Crystal  Space group  System  Method  Remark  Result  measured
supported Mo2 cluster on CH$_3$-modified SiO$_2$(101) (α-cristobalite phase, Si-CH$_3$ density 4.9 nm⁻²)  -  lowest-energy isomer identified, without surface reaction  HSE06+D3(BJ)//r²SCAN+rVV10  the same calculation in r2SCAN+rVV10 missed its lab check; rests on an intact structure that is metastable against reacting with the surface  binding energy per atom against isolated adatoms (positive if bound) 1.16 eV; energy to detach one atom as an isolated adatom 2.31 eV; binding energy per atom against free atoms (positive if bound) 1.53 eV  -
initially clean Rh(111) after adsorption of 1.3 H atoms per nm²  -  reaction H(g) → H(surface), simulation cell with a 0.75 nm² cross-section parallel to the surface  rev-vdW-DF2//r²SCAN+rVV10  r2SCAN+rVV10 missed its lab check; its electronic state is in doubt; r2SCAN+rVV10's magnetism here may be an artefact  mean reaction energy (from zero up to this coverage) -2.96 eV  -
first transition state in the aqueous cleavage of the Si-P bond of SiH2(OH)-PH2 (a cluster model of phosphorus-doped silicon) by OH⁻  -  3 further explicit waters, etchant at 1 mol/L, associative path; at this point: Si-O forms  B3LYP-D4/C-PCM  -  Si-P distance (bond to the leaving group) 2.269 Å; magnitude of the imaginary frequency 68 cm-1; Si-O distance (forming bond) 2.823 Å; angle between the forming bond and the bond to the leaving group 74 degrees  -
a free-standing (01-12) film of 8 cation layers cut from α (corundum, R-3c) Al2O3  -  indexed on a 4.8 × 4.8 × 13.0 Å cell, with 1 H2O taken up on each face per 24 Å² cell  LDA on r²SCAN+rVV10 geometries  not checked against measurements  energy relative to the bulk α (corundum, R-3c) phase and free H2O at 0 K 140.5 meV per cation  -
Si-O bond breaking by NH$_3$(aq) in SiO$_2$ modeled as a Si(OH)F$_2$-OSiH$_3$ cluster  -  3 additional explicit water molecules, 1 M etchant, associative mechanism  LC-ωPBE-D3(BJ)/SMD//B3LYP-D4  this method missed its lab check  Gibbs energy barrier at 25 °C (largest rise from the reactants or any minimum reached first, even off the path) 73.5 kJ/mol; log10 of the Eyring rate per bond in s⁻¹ (25 °C, 1 mol/L of etchant) -0.1  -
dinickel silicide  Pnma, No. 62  0.2 at% Si above stoichiometry  r²SCAN + dilute-defect thermodynamics  this method missed its lab check on diffusion in compounds; a lower path may exist  effective activation energy at 300 °C of diffusion by the divacancy, formation plus migration (along b) 3.67 eV  -
iridium  Fm$\bar{3}$m, No. 225  (211) surface plane  r²SCAN+rVV10//rev-vdW-DF2  not checked against measurements  work function 5.4 eV  Ir (fcc, Fm-3m): work function = 5.3 eV (polycrystal)
gaseous BF3(NHMe2)  -  -  PBE0-D3(BJ)  -  B-F distance (centre to ligand) 1.373 Å; B-N distance (centre to ligand) 1.656 Å; intrinsic atomic orbital charge on the central B 0.87 e; Bader charge on the central B 2.44 e  -